Calculated properties

DFT (LDA) predicts that TiS<sub>3</sub> [No. 11] (+1.5% (001) biaxial strain) (remark: doubtful: the gap is so narrow that the bands may be inverted) has a m<sub>e</sub>* of 0.87 m_0. DFT (LDA) gives Pd<sub>3</sub>P<sub>2</sub>S<sub>8</sub> [No. 164] (-1.5% (0001) biaxial strain) a m<sub>e</sub>* of 0.99 m_0. DFT-PBEsol predicts that Pb<sub>3</sub>CdCs<sub>4</sub>Br<sub>12</sub> [No. 229] has a m<sub>e</sub>* of 0.28 m_0. DFT-PBE gives ordered Ga<sub>0.5</sub>Al<sub>0.5</sub>N [No. 156] (-0.75% uniaxial deformation along [0001]) a m<sub>e</sub>* of 0.24 m_0. DFT-PBE gives Zr<sub>2</sub>CaSrO<sub>6</sub> [No. 25] a m<sub>e</sub>* of 0.66 m_0. PBE+D3 predicts that Zn<sub>2</sub>Cd<sub>2</sub>S<sub>3</sub>Se [No. 156] (+1.2% uniaxial deformation along [1-100]) has a m<sub>e</sub>* of 0.13 m_0. vdW-DF2 gives AlB<sub>3</sub>N<sub>4</sub> [No. 25] (under 4.5 GPa pressure) a m<sub>e</sub>* of 0.95 m_0. GLLB-SC predicts that WMoS4 [P-3m1] (remark: doubtful) has a m<sub>e</sub>* of 0.69 m_0. GFN1-xTB (tight binding) predicts that CuAg<sub>3</sub>I<sub>4</sub> [No. 215] (+2.4% (110) biaxial strain, out-of-plane dimension fixed) has a m<sub>e</sub>* of 0.34 m_0. RPBE gives AlInO<sub>3</sub> [No. 155] a m<sub>e</sub>* of 0.26 m_0. DFT-PBEsol predicts that ZrAl<sub>2</sub>PbO<sub>6</sub> [No. 123] has a m<sub>e</sub>* of 0.68 m_0. DFT-PBEsol gives Al<sub>2</sub>GaAs<sub>3</sub> [No. 44] (remark: doubtful) a m<sub>e</sub>* of 0.08 m_0. rev-vdW-DF2 gives CdPb<sub>2</sub>As<sub>2</sub> [No. 36] (remark: doubtful) a m<sub>e</sub>* of 0.34 m_0. mBJ gives Al<sub>2</sub>Bi<sub>5</sub>LaO<sub>12</sub> [No. 8] a m<sub>e</sub>* of 0.86 m_0. DFT (LDA) predicts that Zr<sub>2</sub>SnBaO<sub>6</sub> [No. 121] (remark: doubtful) has a m<sub>e</sub>* of 0.54 m_0. DFT (r2SCAN) gives ordered Sc<sub>0.6</sub>In<sub>0.4</sub>N [No. 139] (+1.5% uniaxial deformation along [001]) a m<sub>e</sub>* of 0.34 m_0. PBE+D3(BJ) gives beta-AlLiH<sub>4</sub> a m<sub>e</sub>* of 0.51 m_0. DFT-PBE predicts that Ta<sub>2</sub>O<sub>5</sub> [No. 55] (+2.4% (010) biaxial strain, out-of-plane dimension fixed) (remark: doubtful) has a m<sub>e</sub>* of 0.99 m_0. GLLB-SC gives Sn5ZnO6 [Pmm2] a m<sub>e</sub>* of 0.43 m_0. PW91 gives Ge<sub>4</sub>SSe<sub>2</sub>Te [No. 6] (remark: doubtful) a m<sub>e</sub>* of 0.23 m_0. DFT-PBE predicts that ordered AlAs<sub>0.25</sub>Sb<sub>0.75</sub> [No. 160] (+1% (0001) biaxial strain) has a m<sub>e</sub>* of 0.08 m_0. DFT-PBE gives Pb<sub>3</sub>Cd<sub>5</sub>Te<sub>8</sub> [No. 8] (lattice parameters set to Cd<sub>5</sub>Hg<sub>3</sub>Te<sub>8</sub> values) a m<sub>e</sub>* of 0.34 m_0. rSCAN predicts that CaCdSn6S8 [P-42m] has a m<sub>e</sub>* of 0.51 m_0. DFT (r2SCAN) predicts that ordered In<sub>0.5</sub>Al<sub>0.5</sub>P [No. 160] (+2.4% uniaxial deformation along [11-20]) has a m<sub>e</sub>* of 0.38 m_0. DFT-PBE predicts that ordered In<sub>0.25</sub>Ga<sub>0.75</sub>P [No. 160] has a m<sub>e</sub>* of 0.08 m_0. revPBE gives a sheet of GeS (-2.4% biaxial strain in its plane) (remark: doubtful) a m<sub>e</sub>* of 0.40 m_0. GLLB-SC gives ordered Ge<sub>0.25</sub>Si<sub>0.75</sub> [No. 156] (+2.4% (0001) biaxial strain) a m<sub>e</sub>* of 0.29 m_0. rSCAN predicts that thortveitite-type In<sub>2</sub>Si<sub>2</sub>O<sub>7</sub> (under 6 GPa pressure) has a m<sub>e</sub>* of 0.39 m_0. DFT-PBEsol predicts that ZrAl<sub>2</sub>BaO<sub>6</sub> [No. 123] has a m<sub>e</sub>* of 0.58 m_0. PBE+D3(BJ) gives In2AlGaSSe3 [P3m1] (+0.8% uniaxial strain along [1-100]) a m<sub>e</sub>* of 0.14 m_0. DFT (LDA) predicts that ilmenite CdSnO3 [R-3] has a m<sub>e</sub>* of 0.16 m_0. DFT-PBEsol predicts that BiInLi<sub>2</sub>S<sub>4</sub> [No. 12] has a m<sub>e</sub>* of 0.71 m_0.